Computed values

RhSbO4 (I41md, tetragonal), (101) surface plane, outermost layer Sb, subsurface O, from the bulk band edges / DFT-HSE06 / electron affinity (EA) 2.96 eV
AuMg4Ca (Pmma, orthorhombic), (100) surface plane, outermost layer half a plane of Mg, subsurface Mg and CaMgAu / DFT-r2SCAN / directionally averaged tensile surface stress 0.4 N/m
Sc0.25Y0.75Al3 (Pm-3m, cubic), substitutionally disordered alloy / DFT-r2SCAN / average Sc–Al nearest-neighbor distance 2.93 Å / average Y–Al nearest-neighbor distance 2.99 Å
RuTiP (P-62m, hexagonal), (11-21) surface plane, outermost layer RuP, subsurface Ti / DFT-r2SCAN / electron work function 4.35 eV
Mg2Ge3O8 (C2/m), (111) surface, ending in O over GeO / DFT-r2SCAN / surface energy per unit area 1.03 J/m²
YSbS3 (P21/m), Y on Sb's site, in the growth that favours it most / r2SCAN+rVV10 with HSE06 band edges / E_f(q = 0, E_F = E_VBM) 0.10 eV
Mg2Si2As3P (C2), O on As's site, site 2a at 0 0.7 0, in the growth that favours it most / r2SCAN with HSE06 band edges / E_f(q = +1, E_F = E_VBM) 1.66 eV / E_f(q = 0, E_F = E_VBM) 2.48 eV / E_f(q = -1, E_F = E_VBM) 3.54 eV
MgSeO3 (Pnma, orthorhombic), sulfur substituting for oxygen, site 8d at 0.18 0.08 0.36 / DFT-HSE06 / (4+/2+) defect level above the top of the valence band 0.30 eV / (4+/2+) defect level below the bottom of the conduction band 5.31 eV / (2+/0) defect level above the top of the valence band 1.12 eV / (2+/0) defect level below the bottom of the conduction band 4.49 eV
Pd13B2 (P-1, triclinic), (131) surface plane, outermost layer Pd13B2, subsurface Pd13B2 / DFT-r2SCAN / surface energy per unit area 1.65 J/m²
L12 InMg3, (110) surface plane, outermost layer 2 Mg, subsurface MgIn and, on the other side, outermost layer MgIn, subsurface 2 Mg / DFT-r2SCAN / surface energy γ̄ (mean of top and bottom surfaces) 0.75 J/m² / average of the principal surface stresses (mean of both faces, tension positive) 1.0 N/m
orthorhombic BiB3O6, chlorine substituting for oxygen, site 4a at 0.21 0.31 0.54 / r2SCAN with HSE06 band edges (remark: further charges may be stable) / number of unpaired spins in charge state +1 0.00 / number of unpaired spins in charge state 0 1
SrBi2Nb2O9 (Cmc21), (110) surface, ending in O over O, Bi and NbO / DFT-r2SCAN / shift of the outer O atoms toward the vacuum, relative to the slab midplane -0.35 Å